Simulation summary

formula  theory  free energy of segregation to grain boundaries [eV]  segregation energy at the deepest site [eV]  volume added per dissolved atom [Å³]
Hg in Cu at 800 K  r2SCAN  -0.498  -0.887  9.76
S-doped Ag at 750 K  r2SCAN  -0.474  -0.754  1.37
Ni in Cu at 600 K  r2SCAN  -0.041  -0.027  -1.34
La-doped Cu at 500 K  r2SCAN  -1.93  -2.42  22.4
Co in Cu at 600 K  r2SCAN  -0.070  -0.074  0.419
Pb-doped Cu at 800 K  r2SCAN  -0.847  -1.33  14.3
W-doped Ag at 750 K  r2SCAN  -0.023  -0.082  -0.340
Au-doped Cu at 550 K  r2SCAN  -0.324  -0.631  7.04
Mg in Cu at 550 K  r2SCAN  -0.465  -0.618  5.38
Ba-doped Cu at 750 K  r2SCAN  -2.25  -2.83  25.4
Cl-doped Cu at 500 K  r2SCAN  -1.10  -1.34  8.57
K-doped Ag at 750 K  r2SCAN  -0.771  -0.980  15.1
Be-doped Cu at 600 K  r2SCAN  -0.409  -0.595  -2.80
V in Ni at 600 K  r2SCAN  -0.190  -0.264  1.74